Task: estimate the r²SCAN+D3(BJ) result for SbSe2 (C2/m) (remark: doubtful).
Answer: hole effective mass (harmonic mean over directions) 0.493 m_0

Task: estimate the GGA-PBEsol result for CsRbAg6Te2S2 (Cm, no. 8).
Answer: hole effective mass (harmonic mean over directions) 0.507 m_0, polycrystalline shear modulus in the Voigt-Reuss-Hill approximation 7.29 GPa, VRH Young's modulus 18.29 GPa, highest Gamma-point phonon wavenumber of the calculated cell 332.3 cm-1, ΔH_mix relative to CsRbAg6Te4 (C2/m) and CsRbAg6S4 (C2/m) 5.854 meV/atom and isotropic Poisson ratio (VRH) 0.254

Q: What does vdW-DF2 give for MgZn2S2Se (Imm2, no. 44)?
A: The hole effective mass (harmonic mean over directions) is 0.474 m_0.

Q: What does SCAN give for SnGeS2Se2 (P1, no. 1) (remark: doubtful)?
A: The hole effective mass (harmonic mean over directions) is 0.592 m_0.

Task: estimate the GGA-PBEsol result for Rb2K2BeAs2 (R-3m).
Answer: hole effective mass (harmonic mean over directions) 1.645 m_0, polycrystalline shear modulus in the Voigt-Reuss-Hill approximation 6.39 GPa, VRH Young's modulus 16.96 GPa, elastic stiffness coefficient c11 28.49 GPa and elastic stiffness coefficient c12 10.25 GPa

Task: estimate the r²SCAN result for Cs2TlH3F6 (C2/m, no. 12) (remark: doubtful).
Answer: hole effective mass (harmonic mean over directions) 4.185 m_0

Q: What does GGA-PBEsol give for KLi2AcBi2 (P-3m1, no. 164)?
A: The hole effective mass (harmonic mean over directions) is 0.181 m_0, the polycrystalline shear modulus in the Voigt-Reuss-Hill approximation is 19.62 GPa, the VRH Young's modulus is 45.31 GPa, the elastic stiffness coefficient c11 is 65.00 GPa and the elastic stiffness coefficient c12 is 7.36 GPa.

Q: What does DFT-LDA give for Cd2ZnSeTe2 (Cm, no. 8)?
A: The hole effective mass (harmonic mean over directions) is 0.132 m_0.

Task: estimate the HSE result for a sheet of Mg2MnCl6 (C2/m) (1 layer).
Answer: hole effective mass (harmonic mean over directions) 1.267 m_0 and largest atomic spin magnetic moment 4.608 μB

Task: estimate the r²SCAN result for CuBiSF2 (Cmcm, no. 63).
Answer: hole effective mass (harmonic mean over directions) 0.794 m_0

Q: What does rVV10 give for a two-dimensional crystal of At2Br (C2, no. 5) (layer count 2)?
A: The hole effective mass (harmonic mean over directions) is 0.852 m_0.

Task: estimate the LDA (VWN) result for a two-dimensional crystal of zirconium diselenide (P63mc, no. 186) (1L).
Answer: hole effective mass (harmonic mean over directions) 0.165 m_0

Task: estimate the r²SCAN result for Ca2MgAsSb (Cmc21, no. 36).
Answer: hole effective mass (harmonic mean over directions) 0.701 m_0

Task: estimate the r²SCAN+D3(BJ) result for Sb4STe5 (Cm) (remark: doubtful: the gap is so narrow that the bands may be inverted).
Answer: hole effective mass (harmonic mean over directions) 0.113 m_0

Task: estimate the LDA (VWN) result for SrCa2O3 (P-3m1, no. 164).
Answer: hole effective mass (harmonic mean over directions) 0.859 m_0

Q: What does r²SCAN give for Be6Hg2MgZn3Te12 (Cm)?
A: The hole effective mass (harmonic mean over directions) is 0.465 m_0 and the ΔH_mix relative to Be3HgZn2Te6 (P3m1) and Be3HgMg2Te6 (P3m1) is 2.588 meV/atom.